DFT results

La5Cu4AuAl15 [#107], (001)-oriented surface, outermost layer Cu, subsurface 2 Al, Al, La, Cu, 2 Al, Al, La, Cu, 2 Al, Al, La and Au / r2SCAN meta-GGA / work function 4.51 eV
FeCoGe4 [#65], (110)-oriented surface, outermost layer Ge, subsurface Co / r2SCAN meta-GGA / work function 4.31 eV